First-principles data

formula	space group	system	method	remark	result
tetragonal V<sub>5</sub>Mo<sub>4</sub>	I4/mmm, No. 139	(110) facet, 12.9 Å film	optPBE-vdW	-	work function 4.79 eV
orthorhombic Ba<sub>2</sub>Pt<sub>3</sub>	Cmce, No. 64	(110) facet, 4.9 Å film	r²SCAN+D3(BJ)	-	ionization potential 3.11 eV
Sc5BiTe4	C2/m	P substituting for Te (site 1 of 2), 1 in 12	TM	-	DOS within ~0.4 eV of E<sub>F</sub> 0.606 states/eV per atom
tetragonal BaSr<sub>2</sub>Fe<sub>2</sub>O<sub>6</sub>	I4/mmm, No. 139	(101) facet, 3.8 Å film	HSE06	not the ground state	net spin moment 0.91 μ_B/atom
orthorhombic Ca<sub>3</sub>Zn	Cmcm, No. 63	B<sub>i</sub><sup>0</sup> defect, 24-atom cell, Ca-rich	r2SCAN	doubtful	E<sub>form</sub> 0.84 eV
tetragonal NiCu<sub>3</sub>	P4/mmm, No. 123	(110) facet, 5.3 Å film	r2SCAN	-	work function 4.78 eV
tetragonal YAg<sub>8</sub>	I4/mmm, No. 139	-	rev-vdW-DF2	-	DOS within ~0.2 eV of E<sub>F</sub> 0.429 states/eV per atom
hexagonal TiMoAlC	P6<sub>3</sub>mc, No. 186	(11-20) facet, 6.0 Å film	r2SCAN	-	surface energy per unit area 2.68 J m⁻²
orthorhombic Sc<sub>14</sub>HfTi	Amm2, No. 38	V<sub>Sc</sub><sup>0</sup> defect (site 1 of 7), 32-atom cell, from the pure elements	PBEsol	-	E<sub>form</sub> 1.82 eV
rhombohedral Cs<sub>3</sub>PS<sub>3</sub>	R3m, No. 160	-	M08-SO	-	calculated energy band gap 4.76 eV
CaIr2In7	I4/mmm	(100) surface, 9.1 Å film	PBEsol	-	DOS within ~0.2 eV of E<sub>F</sub> 0.555 states/eV per atom
Fe<sub>2</sub>PtAu	-	(110) film, about 8 Å thick	r2SCAN	-	net spin moment 1.66 μ_B/atom
monoclinic VTaO<sub>4</sub>	P2/c, No. 13	O<sub>i</sub><sup>0</sup> defect, 24-atom cell	optB88-vdW	-	net spin magnetic moment per cell 6 Bohr magnetons; max. atomic spin moment m<sub>s</sub> 1.611 Bohr magnetons
orthorhombic La<sub>2</sub>Lu<sub>4</sub>IrTe<sub>2</sub>	Amm2, No. 38	-	MACE-MPA-0 (machine-learned potential)	-	elastic Debye temperature θ<sub>D</sub> 176.1 K
trigonal Ta<sub>4</sub>NbCN<sub>4</sub>	P3m1, No. 156	Ta<sub>Nb</sub><sup>0</sup> defect, 40-atom cell, from the pure elements	HSE06	doubtful: it includes the strain energy of another functional's geometry	E<sub>form</sub> -0.03 eV
hexagonal Ti<sub>3</sub>Cu<sub>4</sub>Ge<sub>2</sub>	P-62m, No. 189	(10-10) facet, 15.9 Å film	HSE06	-	calculated energy band gap 0.00 eV